{"compound": "beta-gallium sesquiselenide", "observed": "Ga2Se3 (phase not stated): formation enthalpy -406 kJ/mol (298 K, emf cell)", "method": "DFT-LDA", "formation energy per atom [eV atom⁻¹]": -0.55}
{"compound": "ScGe2SbSe2S3", "space_group": "Cm", "method": "r²SCAN+rVV10", "formation energy per atom [eV atom⁻¹]": -0.75}
{"compound": "Cd2Hg2ZnSe5", "space_group": "R3m", "method": "optB86b-vdW", "remark": "doubtful: it includes the strain energy of another functional's geometry", "formation energy per atom [eV atom⁻¹]": -0.39}
{"compound": "Cd3Hg2Te5", "space_group": "R3m", "method": "r²SCAN", "formation energy per atom [eV atom⁻¹]": -0.42}